Computed values

Crystal	Symmetry	Case	Functional	Remark	Result
Mg₃RuPd₂Sn₃	P6̄2m, No. 189	(101̄0) face, film 19.7 angstroms in thickness	PBEsol	doubtful	DOS near EF (about ±0.2 eV) 0.488 states/eV per atom
Nb	-	film, in (001) orientation,, ~14 Å thick	r²SCAN	-	DOS near EF (about ±0.2 eV) 1.069 states/eV per atom
ScNb₂B₆	P6/mmm, No. 191	(101̄0) face, film 9.3 angstroms in thickness	LDA	-	DOS near EF (about ±0.2 eV) 0.348 states/eV per atom
UPt3	P63/mmc	(0001) surface, 9.9 Å film	LDA	-	DOS near EF (about ±0.2 eV) 1.957 states/eV per atom; near-EF spin polarization 76.73 %; maximum atom-resolved spin moment 1.563 μ_B
VW₂Ge₃Si₃	I4mm, No. 107	(1 1 0) face, film 9.1 angstroms in thickness	HSE06	-	DOS near EF (about ±0.2 eV) 0.425 states/eV per atom
MgRu₂Ge₂	I4/mmm, No. 139	-	r²SCAN+SOC	-	DOS near EF (about ±0.2 eV) 0.218 states/eV per atom
In₂Te	P3̄m1, No. 164	(0001) face, film 16.6 angstroms in thickness	MGGAC	-	DOS near EF (about ±0.2 eV) 0.334 states/eV per atom
CaGaAl2	-	(001) film, about 11 Å thick (on the ordered crystal's own axes)	v2-sregTM	doubtful	DOS near EF (about ±0.2 eV) 0.425 states/eV per atom
Co₃Cu₂	R3̄m, No. 166	(101̄1) face, film 8.5 angstroms in thickness	r²SCAN	-	DOS near EF (about ±0.2 eV) 0.624 states/eV per atom; near-EF spin polarization -53.82 %; maximum atom-resolved spin moment 2.030 μ_B
Y2PTe	R-3m	(11-20) surface, 4.1 Å film	GAM	doubtful	DOS near EF (about ±0.2 eV) 0.897 states/eV per atom
HoPdBi	F-43m	-	HSE06	-	DOS near EF (about ±0.2 eV) 1.788 states/eV per atom; near-EF spin polarization -81.60 %; maximum atom-resolved spin moment 3.448 μ_B
W₂Mo₁₃	P1̄, No. 2	(1 1 0) face, film 8.4 angstroms in thickness	PBEsol	doubtful: a label or description may not fit the structure that was computed	DOS near EF (about ±0.2 eV) 0.866 states/eV per atom